{"compound": "ordered Ga₀.₅Al₀.₅Sb", "space_group": "#160", "method": "first-order quasi-harmonic phonons in HSE06 (with r2SCAN's k-mesh correction)", "share of the positive part of the expansion at 300 K that modes with a negative Grüneisen parameter cancel, by HSE06 [%]": 19}
{"compound": "scheelite-type strontium molybdate", "method": "first-order quasi-harmonic phonons in HSE06 (with r2SCAN's k-mesh correction)", "share of the positive part of the expansion at 300 K that modes with a negative Grüneisen parameter cancel, by HSE06 [%]": 0.00, "thermal expansion along a at 300 K by HSE06 [10⁻⁶/K]": 10.7, "thermal expansion along b at 300 K by HSE06 [10⁻⁶/K]": 10.7, "thermal expansion along c at 300 K by HSE06 [10⁻⁶/K]": 21.1, "lowest thermal expansion in any direction at 300 K by HSE06 [10⁻⁶/K]": 10.7, "highest thermal expansion in any direction at 300 K by HSE06 [10⁻⁶/K]": 21.1, "lab value": "linear thermal expansion coefficient 6.9 10⁻⁶/K (scheelite, in the basal plane, 303 K, X-ray powder diffraction), linear thermal expansion coefficient 17.03 10⁻⁶/K (scheelite, along c, 303 K, X-ray powder diffraction)"}
{"compound": "Al₂Zn₃Te₆", "space_group": "#146", "method": "first-order quasi-harmonic phonons in HSE06 (with r2SCAN's k-mesh correction)", "share of the positive part of the expansion at 300 K that modes with a negative Grüneisen parameter cancel, by HSE06 [%]": 1}
{"compound": "AlKTe₂", "space_group": "#140", "method": "first-order quasi-harmonic phonons in HSE06 (with r2SCAN's k-mesh correction)", "share of the positive part of the expansion at 300 K that modes with a negative Grüneisen parameter cancel, by HSE06 [%]": 0.00}